Simulation summary

α-quartz silica [P3₂21], O-S pair (Oᵢ–S_O); r²SCAN; metastable acceptor ionization energy (0/-): 4.49 eV; metastable (-/2-) level relative to the valence band maximum: 4.11 eV